Simulation summary

formula, symmetry, system, functional, remark, relaxed work of separation (both faces together) [J/m²]
Cu, Fm3̄m, "(100) cleavage with Hf replacing Cu atoms at the fracture plane, 1 Hf per 4 primitive in-plane unit cells (planar density 3.92 × 10¹⁴ cm⁻²), electrically neutral cell, fracture plane between layers initially 1.79 Å apart", r²SCAN+rVV10 on r²SCAN geometries, not checked against measurements, 4.00
Rh, Fm-3m, "cleavage through a sheet of La on Rh sites in the (111) plane, 4.0 La per nm² or 1 per 4 primitive cells of the plane, neutral cell, cut between atomic planes 2.19 Å apart", r²SCAN+rVV10 on r²SCAN geometries, not checked against measurements; r2SCAN probably overstates the clean faces' magnetism, 3.31